First-principles data

r²SCAN+rVV10 run on triclinic Li8Se3SO16 in P1 finished: effective mass of electrons = 0.82 m₀
PBE+D3(BJ) run on AgSbBr4 in P2/m finished: effective mass of electrons = 0.65 m₀
RPBE run on monoclinic Sn2GeSiO8 in C2/m finished: effective mass of electrons = 0.20 m₀
DFT-PBE run on Ta2O5 in Pbam finished: effective mass of electrons = 0.74 m₀
optB88-vdW run on monoclinic Bi2Sb2S3Te3 in C2/m, isolated sheet, 1 layer thick finished: effective mass of electrons = 0.13 m₀
optB88-vdW run on monoclinic Sn3SiGe2O12 in P2 finished: effective mass of electrons = 0.44 m₀
DFT-PBEsol run on monoclinic In2Al2GaAs5 in C2 finished: effective mass of electrons = 0.05 m₀
PBE+D3(BJ) run on monoclinic BiSbSe2Te in P2/m, isolated sheet, 1 layer thick finished: effective mass of electrons = 0.10 m₀
PBE+D3(BJ) run on monoclinic Hf2Ti2N4Br3Cl in Pm (remark: doubtful) finished: effective mass of electrons = 0.48 m₀
DFT-PBEsol run on monoclinic Sc2GaAl3N6 in C2/m (remark: doubtful) finished: effective mass of electrons = 0.46 m₀
r²SCAN+rVV10 run on orthorhombic Al2GaAs3 in Cmc2_1 finished: effective mass of electrons = 0.30 m₀
rev-vdW-DF2 run on monoclinic CaCd2C3N6 in C2/m finished: effective mass of electrons = 0.71 m₀
GLLB-SC run on monoclinic Ge5STe4 in Cm finished: effective mass of electrons = 0.24 m₀
LAK run on rhombohedral B2CSe in R3m finished: effective mass of electrons = 0.52 m₀
DFT-PBEsol run on rhombohedral ZnHfO3 in R3c finished: effective mass of electrons = 0.39 m₀
PW91 run on SnGeSi2O8 in P1 finished: effective mass of electrons = 0.67 m₀
DFT-PBE run on HfZr2Se6 in R-3, sheet, 3 layers finished: effective mass of electrons = 0.38 m₀
rev-vdW-DF2 run on monoclinic PbNCSCl in P2_1/m finished: effective mass of electrons = 0.90 m₀
WC run on orthorhombic Y3NbO7 in Cmcm (remark: doubtful) finished: effective mass of electrons = 1.82 m₀
DFT-r2SCAN run on Y2ScAl2InN6 in C2/m finished: effective mass of electrons = 0.44 m₀
rev-vdW-DF2 run on MgSn3O4 in Pmm2 finished: effective mass of electrons = 0.44 m₀
DFT-PBEsol run on tetragonal BaCaH4Ge2O8 in I-4 finished: effective mass of electrons = 0.42 m₀
DFT-PBEsol run on tetragonal HfZrGe2O8 in I-4m2 finished: effective mass of electrons = 0.47 m₀
rSCAN run on InGaAlAs3 in P3m1 finished: effective mass of electrons = 0.06 m₀